First-principles data

Q: What does r2SCAN give for the (10-11) surface of LuSi2 [P6/mmm]?
A: The adsorption energy of whole NH3 in r2SCAN is -0.99 eV.

Q: What does r2SCAN give for the (310) surface of Sc5Se4S [I4/m]?
A: The adsorption energy of whole NH3 in r2SCAN is -0.93 eV.

Q: What does r2SCAN give for the (001) face of ThSbSe [P4/nmm, No. 129]?
A: The adsorption energy of whole NH3 in r2SCAN is -1.01 eV.

Task: estimate the r2SCAN result for the (101) surface of Ta6V3Ni3C2 [Imm2].
Answer: adsorption energy of whole NH3 in r2SCAN -1.30 eV

Q: What does r2SCAN give for the (001) face of SmTiNi [P4/nmm, No. 129]?
A: The adsorption energy of whole NH3 in r2SCAN is -0.72 eV.

Task: estimate the r2SCAN result for the (100) face of antiperovskite Er3InN.
Answer: adsorption energy of whole NH3 in r2SCAN -0.96 eV

Task: estimate the r2SCAN result for the (101) surface of Ti4Nb3Al9 [P4/mmm].
Answer: adsorption energy of whole NH3 in r2SCAN -1.09 eV

Q: What does r2SCAN give for the (110) face of NiZr2N2 [I4/mmm, No. 139]?
A: The adsorption energy of whole NH3 in r2SCAN is -0.97 eV.